Simulation summary

Q: What does HSE06 ΔSCF on r2SCAN geometries give for the O-Ti pair (Oᵢ–Ti_{Zr}) in monoclinic zirconium(IV) oxide (space group P2₁/c) (charge 0, atom: Ti with 7 O at 1.88 to 2.35 Å, part of the defect) (remark: such values missed their lab check, which had only other elements)?
A: The core-level Ti 2p binding-energy shift (relative to Ti on Zr's site at charge 0) is 0.00 eV.

Task: estimate the r2SCAN result for InAs (indium monoarsenide) (space group F4̄3m) (compression ∥ [110], all other σij = 0).
Answer: strain energy (at 0.8% compressive strain) 0.4 meV/atom, strain energy (at 2% compressive strain) 2.8 meV/atom, strain energy (at 4% compressive strain) 11.8 meV/atom, strain energy (at 6% compressive strain) 27.5 meV/atom, strain energy (at 8% compressive strain) 50.6 meV/atom and strain energy (at 10% compressive strain) 81.8 meV/atom

Q: What does HSE06 give for the Y-Ta pair (Y_{Zr}–Ta_{Hf}) in ordered Hf₀.₅Zr₀.₅O₂ (space group Pc) (ordered alloy, lowest-energy configuration for each charge state) (remark: not checked against measurements)?
A: The change in formation energy at a hydrostatic volume change of -1.5% (charge 0) is 61 meV, the change in formation energy at a hydrostatic volume change of +1.5% (charge 0) is -64 meV, the change in formation energy at -2% biaxial strain in the (001) plane (charge 0) is 96 meV, the change in formation energy at +2% biaxial strain in the (001) plane (charge 0) is -126 meV, the change in formation energy at -1% strain under uniaxial stress along [100] (charge 0) is 17 meV and the change in formation energy at +1% strain under uniaxial stress along [100] (charge 0) is -20 meV.

Q: What does CCSD(T)//ωB97X-D3(BJ) give for the vapor-phase conversion of Rh(CH₃)F₅ and Al(CH₃)₃ into Rh(CH₃)₂F₄ and Al(CH₃)₂F by exchange of ligands (remark: not checked against measurements; a large T1 diagnostic; a species has a lower, rearranged form; a species is a high-lying quartet, not what would really form)?
A: The reaction enthalpy at 298 K is -418.5 kJ/mol.

Q: What does optB86b-vdW on r2SCAN geometries give for vacancy-assisted Cd migration in RuAl (ruthenium monoaluminide) (space group Pm3̄m) (Al-substitutional, in a pair with V_Al, rich limits at Δμi = 0 or zero vacancy formation energy, whichever is reached first, without other compounds) (remark: the same calculation in r2SCAN missed its lab check; a structure wasn't relaxed in its final electronic state; an upper bound; the vacancy wasn't relaxed in its final electronic state; diffusion in real samples may be far faster)?
A: The activation energy of diffusion with equilibrium vacancies (Ru-rich) is 5.26 eV and the activation energy of diffusion with equilibrium vacancies (Al-rich) is 6.52 eV.

Q: What does ωB97M-V/SMD//B3LYP-D4 with no outer waters give for [Fe(C₂H₅O₇P₂)(H₂O)₄]⁻ dissolved in water (octahedral, quintet, ligand bound by 2 phosphoryl O, protonated at alcohol O and phosphoryl O; ligand, in any protonation state: 1-hydroxyethane-1,1-diphosphonate)?
A: The intrinsic atomic orbital charge on Fe is 1.41 e, the intrinsic atomic orbital charge on the 1-hydroxyethane-1,1-diphosphonate ligand is -2.54 e, the mean intrinsic atomic orbital charge per water ligand is 0.03 e, the intrinsic atomic orbital charge on the most positive H is 0.433 e and the spin population on Fe is 3.78.

Task: estimate the r2SCAN+rVV10 result for polar orthorhombic (Pca21) Hf0.5Zr0.5O2 with Sn on 6.25% of the cation sites ((111) film at +2% biaxial strain, one quasi-random Hf15Zr15Sn2O64 cell).
Answer: mean Bader charge of Sn 2.58 e, mean Bader charge of Hf 2.73 e, mean Bader charge of Zr 2.69 e and mean Bader charge of O -1.35 e

Task: estimate the HSE06+rVV10 on r2SCAN+rVV10 geometries result for one Pb atom on free-standing monolayer 1H-MoTe2 with one Mo vacancy (where it lands, in a periodic sheet of 62 atoms).
Answer: highest filled level relative to the vacuum (on the atom's side) -4.81 eV and lowest empty level relative to the vacuum (on the atom's side) -4.17 eV

Q: What does r2SCAN give for an additional tungsten atom in the amorphous Si₄O₅N₂ matrix (q = 0, average of the lowest-energy sites of the cells) (remark: not checked against measurements; a learned potential made the glass)?
A: The solution energy (against bulk W) is 4.10 eV and the solution energy (against a free W atom) is -3.82 eV.

Q: What does ωB97M-V//ωB97X-D3(BJ) give for the gas-phase formation of SiBr₃NHC(CH₃)₃ and HBr from SiBr₄ and (CH₃)₃CNH₂ by protonolysis?
A: The reaction enthalpy at 298 K is 0.8 kJ/mol, the Gibbs energy of reaction at 100 °C and 1 bar is 6.1 kJ/mol, the Gibbs energy of reaction at 200 °C and 1 bar is 8.0 kJ/mol, the Gibbs energy of reaction at 300 °C and 1 bar is 9.8 kJ/mol and the Gibbs energy of reaction at 400 °C and 1 bar is 11.6 kJ/mol.

Q: What does PBEsol ΔSCF on r2SCAN+rVV10 geometries give for an Al atom (bonded to O and 2 C, and to F of the surface) of intact adsorbed AlMe2(OiPr) on a-Al₂O₃ with F coverage of 7.2 nm⁻² (coverage = 0.90/nm2) (remark: not checked against measurements; one small patch, and a learned potential made the glass; the surface is metastable, as it has a lower form; a bond of the surface opens)?
A: The core-level Al 2p3/2 binding-energy shift (relative to Al bonded to O and 2 C in gaseous AlMe2(OiPr)) is 0.34 eV.

Q: What does BEEF-vdW on rev-vdW-DF2 geometries give for an ordered monolayer of the phosphonic acid C11H26NO3P (R-PO(OH)2 → RPO3H* + ½ H2, R = 11-aminoundecyl) on bare Ta(110) (3.72 molecules per nm², 2 per cell) (remark: this kind of calculation missed its lab check; such changes were mostly too negative; its size may be too small, as electrons may leak into the layer)?
A: The change in work function on coating is -3.08 eV.

Task: estimate the RPBE//rev-vdW-DF2 result for the reaction Si2Cl6* → 2 SiCl3* on Si-terminated C54-TiSi2(111) precovered with 3.3 (Cp) per nm² (slab cell with a surface area of 1.82 nm²) (remark: only an estimate, as no saddle converged; the clean surface's cell may differ in width; the clean surface's value is doubtful; it binds differently on the clean surface).
Answer: energy of the transition state less that on the clean surface, both relative to the gas 0.99 eV

Task: estimate the ωB97M-V//ωB97X-D3(BJ) result for the gas-phase dissociation Fe(CO)3(thf) → Fe(CO)2(thf) + CO (thf: tetrahydrofuran) (remark: not checked against measurements; spin-contaminated).
Answer: bond dissociation energy at 0 K 1.29 eV

Task: estimate the DD-PBE0 on HSE06 geometries result for a Be substitutional on C (Be_{C}) in 4H-carborundum (space group P6₃mc) (4H, quasi-cubic C site, q = +3, S = 1/2, approx. C1 symmetry).
Answer: net spin on all the Be atoms 0.10 electrons, net spin on all the C atoms 0.28 electrons and net spin on all the Si atoms 0.62 electrons

Q: What does HSE06 ΔSCF on r2SCAN+rVV10 geometries give for a surface O atom (bonded to H and Ti, and to Mg of the adsorbate; donating an H bond to O; 0.3 Å below the adsorbate-free surface's top heavy atom; one of 2 alike) beside the adsorbed product of the step O-H* + MgCp2 → O-Mg(C5H5)* + CpH on anatase TiO₂(001) hydroxylated to 4.7 terminal OH groups/nm² (coverage = 0.78/nm2) (remark: its lab check passed, but had no case like this; the real surface's full reconstruction is left out; the product may have lower forms)?
A: The core-level O 1s binding energy (from the vacuum level of the adsorbate-free surface, calibrated to one measured line) is 536.55 eV and the core-level O 1s binding-energy shift (relative to the substrate's own line) is 0.79 eV.